Calculated properties

We ran MACE-MPA-0 (machine-learned potential) on tetragonal SrNb2Si2C (No. 123) and found that its elastic tensor component C44 is 45.34 GPa, its Poisson's ratio νH in the Hill approximation is 0.293, its longitudinal sound velocity vl (polycrystalline) is 6.069 km s⁻¹, its polycrystalline shear wave velocity is 3.282 km s⁻¹ and its elastic-constant Debye temperature TD is 417.5 K.